Computed values

Ir2MnGa (space group P4/mmm); r2SCAN; DOS at E_F with SOC 0.43 per eV per atom
TaFeNiPt (space group Pmmm); r2SCAN; magnetic moment 0.00 μB per atom
Ni2LaB2 (space group C2/c); r2SCAN; stiffness matrix element C46 -15.1 GPa
TaWRh6 (space group P4/mmm); r2SCAN; K_0 300 GPa
V4S9Br4 (space group P4/nmm); HSE06; calculated minimum direct band gap 1.70 eV
SnIn3Cu4 (space group Pmm2); r2SCAN; density of states at the Fermi level 0.30 per eV per atom
IrPdSn2 (space group Pmc21); r2SCAN; enthalpy of formation -0.39 eV atom⁻¹
TiTa2Sn (space group Cmcm); r2SCAN; enthalpy of formation -0.15 eV atom⁻¹
SnAlPd5 (space group P4/mmm); r2SCAN; avg. Bader vol. (Pd) 18.1 Å^3; avg. Bader vol. (Al) 7.3 Å^3; avg. Bader vol. (Sn) 17.6 Å^3
InAsO4 (indium arsenate) (space group Cmcm); r2SCAN; energy offset between the first and second valence bands 0.26 eV
Ge5Te6 (space group C2/m); r2SCAN+rVV10; K_0 44 GPa
Lu5As2O10Cl (space group C2/m); r2SCAN shifted to the HSE06 gap; direct absorption edge (α = 1 μm⁻¹) 4.23 eV; calculated energy difference ΔE (absorption onset minus band gap) 0.14 eV; direct absorption edge (α = 10 μm⁻¹) 4.34 eV; α at 589 nm (direct transitions only) 0.00 per μm; limiting efficiency of a 0.5-micrometre-thick solar cell based on the direct absorption spectrum 0.0 %
full-Heusler TiFe2Ge (space group Fm-3m); r2SCAN; electron effective mass m* 2.10 m0
GaMg2La3 (space group P-3m1); r2SCAN; average QTAIM charge of La 0.83 e; average QTAIM charge of Mg -0.41 e; average QTAIM charge of Ga -1.67 e
In2Ag4La3 (space group C2/m); r2SCAN; stiffness matrix element C11 83.0 GPa; stiffness matrix element C12 55.7 GPa; stiffness matrix element C13 45.4 GPa; stiffness matrix element C22 112 GPa; stiffness matrix element C23 48.7 GPa; stiffness matrix element C33 78.1 GPa
Sc6AuS4 (space group Cmcm); r2SCAN; reflectance (λ = 450 nm) 37 %; reflectance (λ = 550 nm) 48 %; reflectance (λ = 633 nm) 55 %; reflectance (λ = 650 nm) 56 %
Pd4LaCaSi4 (space group P4/mmm); r2SCAN; plasma frequency ω_p 4.76 eV; square root of the mean-square Fermi velocity 5.44 ×10⁵ m/s; λ × ρ_0 12.5 ×10⁻¹⁶ Ω m²; minimum plasma frequency 4.55 eV; largest intraband plasma frequency 5.16 eV; ρλ along the most favorable axis 12.0 ×10⁻¹⁶ Ω m²
C9H20N2O4 (space group Cmc2_1); HSE06; calculated E_g 5.64 eV
CeNa5S4 (space group Immm); r2SCAN+rVV10; enthalpy of formation -1.54 eV atom⁻¹
Y2Ba3F12 (space group P4/mbm); r2SCAN; m_e* (∥ ab) 1.0 m0; electron m* (∥ c) 1.7 m0
Ga4Rh2Ru (space group I4/mmm); r2SCAN; CIELAB lightness 79; CIELAB a* -1; color parameter b* 1; colour coordinate C* (CIELAB) 2
Ga3FeHf4 (space group Pmm2); r2SCAN; magnetic moment 0.00 μB per atom
OsAgF6 (space group R-3), 189Os Mössbauer spectroscopy; r2SCAN; δ(Os) relative to the ¹⁸⁹Ir source 0.33 mm/s
IrCo14Fe (space group Amm2); r2SCAN; average volume per atom 11.1 Å3/atom